Computed values

According to r²SCAN, Ta2SiC (R-3m) has a formation energy per atom of -0.40 eV/atom.

At the vdW-DF-C09 level, B1 cadmium(II) sulfide (+3% [001] uniaxial strain) shows a strain energy of 6.901 meV/atom and a uniaxial stress (tension positive) of 3.475 GPa.

At the MS0 level, Ag2InGaO4 (P-6m2) shows an electron band mass of 0.32 m_0.

At the r²SCAN level, Cs2CaTe2 (Ibam) (remark: without LO-TO splitting) shows a highest phonon wavenumber at q = 0 (without LO–TO splitting) of 238 cm⁻¹.